Simulation summary

With SevenNet-l3i5 (machine-learned potential), we obtain for KCsTeCl4I2 [I-4m2] an energy of mixing from Cs2TeCl4I2 and K2TeCl4I2 in the I4/mmm structure of 4.033 meV/atom.